compound, functional, remark, result
Pm-3m CsBr(110) on I-42d CdSiAs2(101), r2SCAN+rVV10 with HSE06 band edges, -, valence offset (film less substrate) -1.61 eV; conduction offset (film less substrate) 2.50 eV
tetragonal ZrO₂ (100) deposited on cubic InSb (110), r2SCAN+rVV10 with HSE06 band edges, -, valence offset (film less substrate) -3.53 eV; conduction offset (film less substrate) 2.08 eV
trigonal Ge₂Sb₂Te₅ (0001) deposited on rhombohedral MgPSe₃ (0001), r2SCAN+rVV10 with HSE06 band edges, -, valence offset (film less substrate) 2.04 eV; conduction offset (film less substrate) -0.63 eV
tetragonal Bi₂O₂Se (101) deposited on wurtz-kesterite Ag₂ZnSiS₄ (010), r2SCAN+rVV10 with HSE06 band edges, -, valence offset (film less substrate) 0.31 eV
Pn-3m Cu2O(111) on Pmc21 AlGaN2(010) [wurtzite (10-10)], r2SCAN+rVV10 with HSE06 band edges, -, valence offset (film less substrate) 1.28 eV; conduction offset (film less substrate) -1.15 eV
P63mc InN(10-10) on P21/c SrNb2O6(101), r2SCAN+rVV10 with HSE06 band edges, -, valence offset (film less substrate) 2.29 eV; conduction offset (film less substrate) -1.53 eV
trigonal Pr₂O₃ (0001) deposited on orthorhombic V₂MoO₈ (100), r2SCAN+rVV10 with HSE06 band edges, 4f levels left out, valence offset (film less substrate) 0.77 eV; conduction offset (film less substrate) 4.02 eV
P-3m1 La2O2Se(01-11) on Pmn21 Cu3PSe4(010), r2SCAN+rVV10 with HSE06 band edges, -, valence offset (film less substrate) -0.39 eV; conduction offset (film less substrate) 1.80 eV
"F-43m SiGe(110) on P-4m2 Ga2AsP(100) [zincblende (110)], fit 3", r2SCAN+rVV10, this method missed its lab check, valence offset (film less substrate) 0.46 eV; conduction offset (film less substrate) -0.25 eV
orthorhombic RuAs₂ (010) deposited on rhombohedral BiAlO₃ (112̄0), r2SCAN+rVV10 with HSE06 band edges, -, valence offset (film less substrate) 1.49 eV
Pbcn MgTe2O5(001) on I4/mmm SrO2(001), r2SCAN+rVV10 with HSE06 band edges, -, valence offset (film less substrate) 0.91 eV; conduction offset (film less substrate) -0.52 eV
rhombohedral NaInSe₂ (101̄4) deposited on monoclinic As₂Se₃ (010), r2SCAN+rVV10 with HSE06 band edges, -, valence offset (film less substrate) -0.08 eV; conduction offset (film less substrate) -0.26 eV